Computed values

Cr2GeO4F2 (Pnma) by r2SCAN+U -> electron DOS mass m_de 4.9 m_0, CB effective density of states at 300 K 2.7e+20 cm⁻³, CB1–CB2 separation within the CBM spin channel 0.00 eV, valence-band hole effective mass 19 m_0, m_h* (DOS) 23 m_0, effective density of states for holes at T = 300 K 2.8e+21 cm⁻³
orthorhombic Lu2W3O12 by DFT (r2SCAN) -> electric field gradient V_zz at Lu 3.63 ×10²¹ V/m², Lu quadrupolar asymmetry parameter η_Q 0.27, absolute value of the nuclear quadrupole coupling constant of lutetium 306 MHz, Lu NQR frequency ν_NQR (highest line) 65.1 MHz
NdAu2Ge2 (I4/mmm, #139) by DFT (r2SCAN) -> σ_abs/V for a small spherical nanoparticle in water at λ = 400–700 nm 14 μm²/μm³, σ_abs/V for a small spherical nanoparticle in water at λ = 700–1350 nm 5.8 μm²/μm³
Nb12VSn3 (Pmmm, #47) by DFT (r2SCAN) -> DOS at E_F with SOC 0.98 per eV per atom
Hf2Mn3Co (R-3m) by DFT (r2SCAN) -> site-projected magnetic moment of Hf -0.70 μB, site-projected magnetic moment of Mn 3.03 μB, site-projected magnetic moment of Co 1.43 μB
KCaPdF6 (Imma, #74) by DFT (r2SCAN) -> net magnetic moment μ 0.00 μ_B/atom
BaMg2Ag4Zn (R-3m, #166) by DFT (r2SCAN) -> real permittivity ε′ at 633 nm -17, imaginary permittivity ε″ at 633 nm 13
Pd4Au3Ga2 (C2/m, #12) by DFT (r2SCAN) -> average Bader charge of Pd -0.17 e, average Bader charge of Au -0.25 e, average Bader charge of Ga 0.72 e
LaRh2Pd3 (Cmmm) by DFT (r2SCAN) -> L* 83, CIE 1976 a* coordinate -1, b* value 5, colour coordinate C* (CIELAB) 5
BaSrZn10 (Pmmm, #47) by DFT (r2SCAN) -> σ_abs/V for a small spherical nanoparticle in water at λ = 400–700 nm 11 μm²/μm³, σ_abs/V for a small spherical nanoparticle in water at λ = 700–1350 nm 4.8 μm²/μm³
Li2V6O15 (C2/m) by r2SCAN+U -> spin polarisation of the current 100 %
ZnGa3ON3 (P1) by DFT (r2SCAN) -> K_0 180 GPa
MnFe3Rh4 (P4/mmm) by DFT (r2SCAN) -> electric field gradient V_zz at Mn 0.08 ×10²¹ V/m², Mn quadrupolar asymmetry parameter η_Q 0.00, absolute value of the nuclear quadrupole coupling constant of manganese 0.642 MHz, Mn NQR frequency ν_NQR (highest line) 0.193 MHz, electric field gradient V_zz at Rh -0.34 ×10²¹ V/m², Rh quadrupolar asymmetry parameter η_Q 0.67
Y5Ga2Sb2 (Cmce) by r2SCAN+rVV10 -> absolute value of the nuclear quadrupole coupling constant of antimony 25.0 MHz, Sb NQR frequency ν_NQR (highest line) 6.92 MHz
LaNi2Al (P6_3/mmc, #194) by DFT (r2SCAN) -> real permittivity ε′ at 633 nm -2.7, imaginary permittivity ε″ at 633 nm 17
KPuF4 (P4/mmm) by r2SCAN+U -> max. atomic-sphere spin moment m_s 4.47 μB